DFT results

| formula | system | functional | remark | lattice relaxation energy in charge state 0, starting from the relaxed structure of charge state -1 [eV] |
|---|---|---|---|---|
| cubic gallium arsenide | O_As, net spin 1 μB at charge 0 and 0 μB at charge -1 | DFT-HSE06 | one charge is never the lowest (negative U); from an extrapolated curve; such values missed their lab check | 0.90 |